gas-phase dissociative ionization e⁻ + AlCl2(StBu) → AlCl2⁺ + StBu + 2 e⁻; CCSD(T)//ωB97X-D3(BJ) (remark: not checked against measurements); thermochemical threshold energy at 0 K: 11.70 eV
Al-for-Si substitution at the Σ9 (221)[1-10] STGB of fluorite-structured CoSi2, 0.79 solute atoms per nm²; r2SCAN (remark: not checked against measurements); segregation energy from the same sort of site in bulk CoSi2 (negative if bound) (most stable site): -0.39 eV
monoclinic (P21/c) Hf0.5Zr0.5O2 with Y on 3.12% of the cation sites and P on 3.12% of the cation sites, stress-free, one quasi-random Hf15Zr15YPO64 cell; r2SCAN+rVV10 (remark: not checked against measurements); mean optical permittivity: 4.64
H-covered Si(001)-2×1 with rebonded SB steps, reaction H* + H* → H2(g) (recombinative desorption) at the two atoms of the upper terrace's last dimer (Si-H and Ge-H), 4.73 nm² cell; rev-vdW-DF2//r2SCAN+rVV10 (remark: r2SCAN+rVV10 missed its lab check on barriers); activation barrier: 1.99 eV; reverse barrier (from the adsorbed products): 0.57 eV
monoclinic hafnium(IV) oxide, complex of substitutional Sr on the Hf site and substitutional Zr on the Hf site, charge -1, spin 1/2, about C1 symmetry, nucleus: Hf with 7 O at 2.03 to 2.28 Å, 3.89 Å from the atom with the most spin; DD-PBE0 on HSE06 geometries; net spin on the atom (in its Voronoi cell): 0.007 electrons
amorphous indium-zinc oxide (2:1 In:Zn), O atom (bonded to 2 In and 1 Zn at 1.93 to 2.22 Å), defect-free, quenched sample 4; LAK on r2SCAN geometries (remark: such values missed their lab check; a learned potential made the glass); quadrupole coupling C_Q of ¹⁷O: 3.76 MHz
amorphous phase of In-Ga-Zn-O with 3:1:1 cation stoichiometry, O atom (of a hydroxyl; neighbours Zn at 2.09 Å (which has 4 O), In at 2.19 Å (6 O), In at 2.36 Å (6 O); H at 0.987 Å; 0.99 Å from the defect) at interstitial H (charge -1; as a hydroxyl; nearest metals Zn at 2.5 Å, Ga at 2.7 Å, In at 2.7 Å, Zn at 2.7 Å and In at 2.9 Å); HSE06 on r2SCAN geometries (remark: such values missed their lab check; a learned potential made the glass; it may ionize in a larger cell; metals trap two of the electrons, and in HSE06 such forms are almost never as stable as charge +1); quadrupole coupling C_Q of ¹⁷O: -5.97 MHz; field-gradient asymmetry η: 0.62
2H-MoTe2 (space group P63/mmc) doped with 1.6×10²¹ cm⁻³ rhenium occupying 12.5% of the molybdenum sites, bulk layered crystal, periodic array of neutral dopants, at the undoped r2SCAN+rVV10 lattice, a competing form, site symmetry -6m2; r2SCAN+rVV10 (remark: not checked against measurements); energy relative to the preferred form with site symmetry mm2: 0.10 eV; mean nearest-neighbor distance of Re: 2.689 Å; displacement of Re from the lattice site: 0.00 Å